Calculated properties

gas-phase reaction Sn(CH3)4 + HCOOH → Sn(HCOO)(CH3)3 + CH4 / ωB97X-D3(BJ) / first reactant's reacting Sn–C bond length: 2.14 Å / Mayer bond order in reactant 1 of the Sn–C bond involved in the reaction: 1.02 / q(Sn) (Hirshfeld, reactant 1): 0.52 e / separation between the H and O atoms of the second reactant's reacting bond: 0.97 Å / second-reactant Mayer bond order for the H–O bond that undergoes reaction: 0.95
the gas-phase ligand exchange Sn(CH3)4 + SiCl(CH3)3 → Sn(CH3)3Cl + Si(CH3)4 / ωB97X-D3(BJ) / first reactant's reacting Sn–C bond length: 2.14 Å / Mayer bond order in reactant 1 of the Sn–C bond involved in the reaction: 1.02 / q(Sn) (Hirshfeld, reactant 1): 0.52 e / separation between the Si and Cl atoms of the second reactant's reacting bond: 2.08 Å / second-reactant Mayer bond order for the Si–Cl bond that undergoes reaction: 1.09 / Si Hirshfeld charge (reactant 2): 0.39 e